First-principles data

A (110)-oriented surface of Y8FeGa2 (space group C2/m) (14.3 Å film) was studied in PBEsol, where its density of states within about 0.2 eV of the Fermi level equals 1.090 states/eV per atom.